Calculated properties

Q: What does r2SCAN meta-GGA give for Ga3AlBP5 [Imm2]?
A: The bulk elastic modulus is 99 GPa.

Task: estimate the DFT (PBEsol) result for TaNbMoP3 [R3].
Answer: bulk elastic modulus 216 GPa

Task: estimate the DFT (PBEsol) result for LaPdAl4Ge2 [R-3m].
Answer: bulk elastic modulus 88 GPa

Q: What does HSE06 hybrid DFT give for MgLu2Ag [Fm-3m]?
A: The bulk elastic modulus is 57 GPa.